Q: What does r2SCAN give for Cu2ZrIn [Fm-3m] (temperature: 1150, phases: both)?
A: The AIMD crystal volume at 1150 K is 17.07 Å³ per atom.